| Compound | Space group | System | Functional | Remark | Result |
|---|---|---|---|---|---|
| NaO (sodium peroxide) | No. 189 | (11-20) plane strained biaxially by -1.6% | DFT (PBE) | - | strain energy Es 2.550 meV atom⁻¹; avg. in-plane stress (+ = tension) -1.794 GPa |
| Mg3CdZn4O8 | Pm | +2.4% biaxial strain in the (001) plane | r2SCAN meta-GGA | - | strain energy Es 7.627 meV atom⁻¹; avg. in-plane stress (+ = tension) 4.219 GPa |
| RuCo2Cu | No. 8 | (100) plane strained biaxially by +3% | SevenNet-0 (machine-learned potential) | - | strain energy Es 17.47 meV atom⁻¹; avg. in-plane stress (+ = tension) 7.438 GPa |
| calcite-type vanadium borate | - | (0001) plane strained biaxially by -1% | MACE-MPA-0 (machine-learned potential) | - | strain energy Es 2.531 meV atom⁻¹; avg. in-plane stress (+ = tension) -4.362 GPa |
| Ge3Si3N8 | Cc | +1.2% biaxial strain in the (001) plane | PET-OMAD-S (machine-learned potential) | - | strain energy Es 4.051 meV atom⁻¹; avg. in-plane stress (+ = tension) 4.703 GPa |
| BaGa2As2 | No. 14 | (001) plane strained biaxially by -1.2% | PET-OMat-S (machine-learned potential) | - | strain energy Es 1.329 meV atom⁻¹; avg. in-plane stress (+ = tension) -0.662 GPa |
| Ta2Si (ditantalum silicide) | No. 140 | (100) plane strained biaxially by -1.5% | PET-OMat-S (machine-learned potential) | - | strain energy Es 7.736 meV atom⁻¹; avg. in-plane stress (+ = tension) -5.128 GPa |
| SnWO5 | No. 31 | (010) plane strained biaxially by -1.5% | DFT (PBEsol) | - | strain energy Es 8.566 meV atom⁻¹; avg. in-plane stress (+ = tension) -6.337 GPa |
| TlBiSe2 (thallium bismuth selenide) | No. 166 | (0001) plane strained biaxially by +2.4% | PET-OMAD-S (machine-learned potential) | - | strain energy Es 4.926 meV atom⁻¹; avg. in-plane stress (+ = tension) 1.126 GPa |
| ordered Sc0.75In0.25N | No. 215 | (111) plane strained biaxially by +0.5% | PET-OMat-S+D3(BJ) (machine-learned potential) | - | strain energy Es 0.541 meV atom⁻¹; avg. in-plane stress (+ = tension) 1.169 GPa |
| Hf4AuCuAl6 | C2/m | -0.5% biaxial strain in the (001) plane | PET-OMat-S (machine-learned potential) | - | strain energy Es 0.718 meV atom⁻¹; avg. in-plane stress (+ = tension) -1.360 GPa |
| Ta3CN2 | No. 44 | (001) plane strained biaxially by +3% | MACE-MPA-0 (machine-learned potential) | - | strain energy Es 23.73 meV atom⁻¹; avg. in-plane stress (+ = tension) 10.58 GPa |
| Mg6ZnO7 | No. 166 | uniaxial [11-20] strain of +2% | MACE-MPA-0 (machine-learned potential) | - | strain energy Es 3.038 meV atom⁻¹; tension-positive uniaxial stress 4.920 GPa |
| Bi4O4TeSe | No. 65 | +2% strain along [010], no Poisson relaxation | DFT (PBEsol) | - | strain energy Es 2.281 meV atom⁻¹; tension-positive uniaxial stress 2.138 GPa |
| CuSn3O4 | No. 99 | (100) plane strained biaxially by +1.5% | DFT-LDA | doubtful | strain energy Es 1.697 meV atom⁻¹ |
| Cu2InAlO4 | No. 12 | uniaxial [100] strain of -0.5% | DFT (PBEsol) | - | strain energy Es 0.426 meV atom⁻¹ |
| AlBN2 | No. 156 | (0001) plane strained biaxially by -2.4% | WC | - | strain energy Es 17.60 meV atom⁻¹; avg. in-plane stress (+ = tension) -14.79 GPa |
| ordered GaP0.75As0.25 | No. 115 | biaxially strained by -2.4% in the (001) plane, cell otherwise fixed | SevenNet-l3i5 (machine-learned potential) | - | strain energy Es 12.61 meV atom⁻¹; avg. in-plane stress (+ = tension) -4.118 GPa |
| TiVCo2 | Pmm2 | +2.4% biaxial strain in the (001) plane, other dimensions held | PET-OMAD-S (machine-learned potential) | - | strain energy Es 18.81 meV atom⁻¹; avg. in-plane stress (+ = tension) 9.906 GPa |
| ordered GaP0.25As0.75 | No. 160 | (0001) plane strained biaxially by +0.5% | GFN1-xTB (tight binding) | - | strain energy Es 0.469 meV atom⁻¹; avg. in-plane stress (+ = tension) 0.624 GPa |
| HfZr2NbO8 | No. 115 | (110) plane strained biaxially by -1% | MACE-MPA-0 (machine-learned potential) | - | strain energy Es 3.058 meV atom⁻¹; avg. in-plane stress (+ = tension) -4.384 GPa |
| ordered Hf0.5Ti0.5N | No. 59 | (001) plane strained biaxially by +1.5% | PET-OMat-S (machine-learned potential) | - | strain energy Es 7.528 meV atom⁻¹; avg. in-plane stress (+ = tension) 7.320 GPa |
| rhombohedral antimony | No. 166 | (0001) plane strained biaxially by +2.25% | DFT (PBEsol) | - | strain energy Es 8.993 meV atom⁻¹; avg. in-plane stress (+ = tension) 2.133 GPa |
| TiSe2O6 | No. 14 | (001) plane strained biaxially by +0.8% | MACE-MPA-0 (machine-learned potential) | - | strain energy Es 0.410 meV atom⁻¹; avg. in-plane stress (+ = tension) 0.547 GPa |